- Ti2AlC in R-3m: r²SCAN unit-cell parameter a 3.055 Å, cell parameter along the c axis 20.66 Å
- Fe4ZnGa in C2/m, (110) facet, 7.0-Å-thick slab: BEEF-vdW (remark: doubtful: it includes the strain energy of another functional's geometry) surface energy 1.34 J m-2
- Y2NiAl8 in P4/mmm, neutral Al vacancy defect (site 2 of 3), 33-atom simulation cell, with respect to the elemental phases: r2SCAN+SOC formation enthalpy 1.59 eV
- ZnGaAsS in R3m: HSE06 theoretical band-gap energy 1.83 eV
- La3CoAl3Sn2 in P31m, neutral La vacancy defect, 27-atom simulation cell, with respect to the elemental phases: PET-OMat-S (machine-learned potential) formation enthalpy 3.04 eV
- ZrMo3S8 in Imm2: HSE12s electronic DOS in a window of about ±0.4 eV centered on the Fermi energy 0.179 states/eV per atom
- CoAl5 in P-3m1, Ge-on-Al substitution (site 2 of 3), substituted fraction x = 1/20: PBEsol+DMFT long-time d-shell moment in the paramagnet (maximum over sites) 0.318 Bohr magnetons, largest instantaneous d-shell magnetic moment 1.369 Bohr magnetons
- Sc4Mn4PbSi3 in I4mm: MACE-MPA-0 (machine-learned potential) E_form -0.43 eV atom⁻¹
- PbClI in P3m1, free-standing 2D crystal, thickness of 4 layers: r2SCAN+rVV10 (remark: doubtful) valence band maximum below the vacuum level 6.49 eV
- Ni3GeSe4 in I-42m, (100) facet, 8.1-Å-thick slab: r²SCAN work function φ 4.85 eV
- LiFeN in Pmn21: HSE06 (remark: doubtful) theoretical band-gap energy 0.68 eV
- Mn2AuC in R-3m: BEEF-vdW total magnetic moment per atom 1.22 μB per atom
- Ba2MgS2I2 in I4/mmm: r2SCAN+rVV10+SOC average electron effective mass 0.51 m_0
- Cd4AsSe2I in I-42m, (100) surface, 12.4 Å film: HSE06 valence band maximum below the vacuum level 5.47 eV
- Zr2TiGa2 in P4/mbm, (101) facet, 11.6-Å-thick slab: SevenNet-0 (machine-learned potential) surface energy 1.83 J m-2
- Mn4NiAuN2 in P-6m2, (11-20) facet, 4.2-Å-thick slab: SevenNet-0 (machine-learned potential) surface energy 1.09 J m-2